Simulation summary

crystal & space group & system & theory & remark & result \\
\hline
4H-silicon carbide & - & S substituting for C neighboring a Si vacancy, lowest-energy configuration for each charge state & DD-r²SCAN & the spin is unsure; its two charges lie on unlike sites or axes; not checked against measurements & (0/-) acceptor level above the valence band 2.02 eV; dε(0/-1)/dP, referenced to the VBM 2 meV/GPa; d[E$_C$ − ε(0/-1)]/dP 1 meV/GPa \\
Al$_7$BN$_8$ & Cm, #8 & Pb substituting for Al, chemically ordered alloy, 4b site, 4 N neighbors, mean bond length 1.90 Å & r²SCAN with HSE06 band edges & spin-orbit coupling matters here, and is left out; the host's gap may be too narrow; this method missed its lab check & (+/0) donor level above the valence band 3.19 eV; (+/0) donor level below the conduction band 1.90 eV; (0/-) acceptor level above the valence band 3.50 eV; (0/-) acceptor level below the conduction band 1.59 eV \\
bixbyite yttrium(III) oxide & - & Hf substituting for Y neighboring Si substituting for Y, lowest-energy configuration for each charge state & DFT-HSE06 & its two charges lie on unlike sites or axes; not checked against measurements & (0/-) acceptor level above the valence band 5.11 eV; dε(0/-1)/dP, referenced to the VBM 55 meV/GPa; d[E$_C$ − ε(0/-1)]/dP -27 meV/GPa \\
free-standing InSe monolayer with Re at the In site & - & - & DFT-HSE06 & the defect holds the carrier little better than the perfect sheet does; such values missed their lab check & (2+/+) double donor level above the valence band -0.19 eV; (2+/+) double donor level below the conduction band 2.46 eV; charge-state transition energy E(+2/+1) on the absolute vacuum scale -6.62 eV \\
substitutional Ta at the W site in a freestanding 2H-WS$_2$ monolayer under a tensile biaxial strain of 4% & - & - & r²SCAN+rVV10+SOC & such values missed their lab check & (0/-) acceptor level above the valence band 0.47 eV; (0/-) acceptor level below the conduction band 0.51 eV; charge-state transition energy E(0/-1) on the absolute vacuum scale -5.20 eV \\
α-bismuth triselenide & - & H at an interstitial site & r²SCAN+rVV10 with HSE06 band edges + a hydrogenic model with r²SCAN's band mass & a lower state may be missing; spin-orbit coupling matters here, and is left out; this method missed its lab check & (+/0) donor level above the valence band 0.81 eV; (+/0) donor level below the conduction band 0.00 eV \\
luzonite Ga3AlAs4 & P-43m & interstitial N, an ordered alloy & r²SCAN with HSE06 band edges & a lower state may be missing & (0/-) acceptor level above the valence band 0.78 eV; (0/-) acceptor level below the conduction band 0.89 eV \\
zinc(II) oxide (ZnO) & - & As substituting for O, net magnetization 0 μB (q = +3), 1 μB (q = +2) & HISS & it has rearranged away from the named sites; the same atoms are lower as another defect; one charge is never the lowest (negative U); this method missed its lab check & (3+/2+) triple donor level above the valence band 1.82 eV; (3+/2+) triple donor level below the conduction band 1.64 eV \\
hexagonal germanium oxide & - & B substituting for Ge, spin state with total moment 2 μB for defect charge +1 and 1 μB for defect charge 0, metastable form of the defect at charge +1 & DFT-r2SCAN & the same atoms are lower as another defect; one charge would lose its carrier to a band; depends on the cell's size; this method missed its lab check & (+/0) donor level above the valence band -0.12 eV; (+/0) donor level below the conduction band 4.34 eV \\
B1 lead sulphide & - & Sb substituting for Pb & HSE06 + a hydrogenic model with r²SCAN's band mass & spin-orbit coupling matters here, and is left out; this method missed its lab check & (+/0) donor level above the valence band 0.80 eV; (+/0) donor level below the conduction band 0.00 eV \\
substitutional Sn on the Mo site with an adjacent H adatom in freestanding single-layer 2H-MoS$_2$ & - & - & DFT-HSE06 & such values missed their lab check & (+/0) donor level above the valence band 0.41 eV; (+/0) donor level below the conduction band 1.81 eV; charge-state transition energy E(+1/0) on the absolute vacuum scale -5.96 eV; (0/-) acceptor level above the valence band 1.21 eV; (0/-) acceptor level below the conduction band 1.01 eV; charge-state transition energy E(0/-1) on the absolute vacuum scale -5.17 eV \\
ordered Mg$_{0.5}$Zn$_{0.5}$Se & P$\bar{4}$m2, #115 & Nb substituting for Zn, chemically ordered alloy & r²SCAN+rVV10 with HSE06 band edges & less sure for a partly filled d or f shell; the host's gap may be too narrow & (2+/+) double donor level above the valence band 0.81 eV; (2+/+) double donor level below the conduction band 2.13 eV; (+/0) donor level above the valence band 2.48 eV; (+/0) donor level below the conduction band 0.47 eV \\
gallium(III) nitride (GaN) & - & F substituting for N neighboring Sc substituting for Ga, lowest-energy configuration for each charge state & DFT-r2SCAN & not checked against measurements & (2+/0) transition level above the valence band 1.99 eV; dε(+2/0)/dP, referenced to the VBM -5 meV/GPa; d[E$_C$ − ε(+2/0)]/dP 41 meV/GPa \\
polar orthorhombic zirconium oxide & - & Re substituting for Zr & r²SCAN with HSE06 band edges & spin-orbit coupling matters here, and is left out; less sure for a partly filled d or f shell; an unsure finite-size correction; the host's gap may be too narrow & (3-/5-) transition level above the valence band 4.76 eV; (3-/5-) transition level below the conduction band 0.74 eV \\
magnesia (MgO) & - & C substituting for O, net magnetization 0 μB (q = +4), 1 μB (q = +3) & HISS & it has rearranged away from the named sites; one charge is never the lowest (negative U); an unsure charge correction; this method missed its lab check & (4+/3+) transition level above the valence band 2.77 eV; (4+/3+) transition level below the conduction band 5.04 eV \\
hexagonal lanthanum(III) oxide & - & C substituting for La, net magnetization 1 μB (q = +2), 0 μB (q = +1) & DFT-r2SCAN & the same atoms are lower as another defect; the host itself traps this carrier about as well; this method missed its lab check & (2+/+) double donor level above the valence band 0.02 eV; (2+/+) double donor level below the conduction band 4.21 eV \\
cubic BAs & F-43m & interstitial H, net spin 0 μB at charge +1 and 1 μB at charge 0 & DFT-r2SCAN & this method missed its lab check & (+/0) donor level above the valence band 0.34 eV; (+/0) donor level below the conduction band 1.04 eV \\
ordered Ga$_{0.125}$Al$_{0.875}$N & Cm, #8 & Li substituting for Al, ordered compound, not a random alloy, Wyckoff site 2a, 4 × N at d$_{avg}$ = 1.90 Å & DD-RSH-CAM & a lower state may be missing & (-/2-) double acceptor level above the valence band 2.42 eV; (-/2-) double acceptor level below the conduction band 3.56 eV \\
rhombohedral YOF & R-3m & Re on Y's site & DFT-HSE06 & spin-orbit coupling matters here, and is left out; less sure for a partly filled d or f shell; the host's gap may be too narrow & (2-/3-) triple acceptor level above the valence band 5.90 eV; (2-/3-) triple acceptor level below the conduction band 0.74 eV \\
wurtzite beryllia & - & Ce substituting for Be & DD-RSH-CAM & less sure for a partly filled d or f shell; a charge may not be stable; the host's gap may be too wide; not checked against measurements & (0/-) acceptor level above the valence band 9.66 eV; (0/-) acceptor level below the conduction band 2.01 eV; (-/2-) double acceptor level above the valence band 9.89 eV; (-/2-) double acceptor level below the conduction band 1.77 eV; (3-/4-) transition level above the valence band 11.56 eV; (3-/4-) transition level below the conduction band 0.10 eV \\
α-aluminium oxide & - & B substituting for O & r²SCAN with HSE06 band edges & the host's gap may be too narrow & (3+/2+) triple donor level above the valence band 3.93 eV; (3+/2+) triple donor level below the conduction band 4.18 eV \\
sphalerite (zinc(II) sulfide) & - & vanadium substituting for Zn & r²SCAN with HSE06 band edges & less sure for a partly filled d or f shell; the host's gap may be too narrow; this method missed its lab check & (+/0) donor level above the valence band 1.93 eV; (+/0) donor level below the conduction band 1.45 eV \\
YAG (yttrium aluminum garnet) & Ia$\bar{3}$d, #230 & Cr substituting for Al, Wyckoff 16a site, 6-fold coordinated by O, mean neighbour distance 1.92 Å & r²SCAN with HSE06 band edges & less sure for a partly filled d or f shell; the host's gap may be too narrow; this method missed its lab check & (2+/+) double donor level above the valence band 0.91 eV; (2+/+) double donor level below the conduction band 5.34 eV; (+/0) donor level above the valence band 2.05 eV; (+/0) donor level below the conduction band 4.20 eV \\
boron nitride (BN) & F$\bar{4}$3m, #216 & Ag at an interstitial site & r²SCAN with HSE06 band edges & a lower state may be missing; not converged with the cell's size; less sure for a partly filled d or f shell; an unsure finite-size correction; the host's gap may be too narrow; the guest may have taken a host atom's site & (2+/+) double donor level above the valence band 0.97 eV; (2+/+) double donor level below the conduction band 4.82 eV \\